DFT results

ScAlO₃ [R-3], R3 ordering, 36% unlike pairs | PBEsol | energy relative to the ordered R3c structure: 68.50 meV/atom